DFT results

| Formula | Case | Theory | Remark | Result |
|---|---|---|---|---|
| Si(100)-(2×1), with one H on each dimer atom | etch step (*Si)2(*SiH)SiH + H2O(g) + H2O(g) → (*Si)(*SiH)SiH(OH) + *SiH + H2O(g) (H2O breaking the Si-Si back bond, with a second H2O as the proton's relay), 1.18 nm² cell | RPBE//r2SCAN+rVV10 | not checked against measurements | E_coads of both molecules before reaction (negative if bound) 0.13 eV; overall reaction energy, separated reactants to separated products 0.40 eV; energy of the adsorbed product state with respect to the separated reactants 0.46 eV; energy change on desorption of the gaseous product -0.06 eV |
| α-cristobalite SiO2(101) with a surface chlorine density of 4.9 nm⁻² | etch step (*O)3SiCl + HF(g) + NH3(g) → (*O)3SiF + HCl(g) + NH3(g) (HF replacing Cl, with NH3 as the proton's relay), in-plane cell area of 1.63 nm² | HSE06-D3(BJ)//r2SCAN+rVV10 with a ωB97M-V cluster correction | not checked against measurements | E_coads (both molecules before reaction, negative when bound) -0.88 eV; overall reaction energy (isolated reactants to isolated products) -0.49 eV |
| β-Si3N4(0001) with 6.0 Si-H and 6.0 NH per nm² | etch step (*N)2(*NH)SiH + HF(g) + H2O(g) → (*N)2(*NH)SiF + H2(g) + H2O(g) (HF replacing H, with H2O as the proton's relay), cell area 1.50 nm² | ωB97M-V//r2SCAN+rVV10 with a CCSD(T) cluster correction | not checked against measurements | E_coads of both molecules before reaction (negative if bound) -0.88 eV; overall reaction energy, separated reactants to separated products -1.56 eV; energy of the adsorbed product state with respect to the separated reactants -1.94 eV; E_des of both gaseous products 0.38 eV |